Computed values

Compound; Space group; Theory; Density of states N(E) averaged over approximately EF ± 0.4 eV [states/eV per atom]
tetragonal GaPdRh; I4mm; r2SCAN meta-GGA; 0.608